## a-InGaZnO4 model prepared by cooling at 3 K/ps, Ga atom (neighbours O at 1.82, 1.86 and 1.86 Å; nearest metal Zn at 2.96 Å; 2.03 Å from the defect) with the most spin in its sphere at an O vacancy holding one H (charge 0; as H on metal; the missing O was bonded to 1 In, 1 Ga and 1 Zn; nearest metals Ga at 2.0 Å, In at 2.0 Å, Zn at 2.1 Å, Zn at 2.8 Å and Ga at 3.0 Å)
HSE06 on r2SCAN geometries results
remark: a learned potential made the glass; it may ionize in a larger cell; this form is never the stable one in HSE06
net s spin on the atom (in its PAW sphere): 0.081 electrons
net p spin on the atom (in its PAW sphere): 0.082 electrons
net d spin on the atom (in its PAW sphere): 0.008 electrons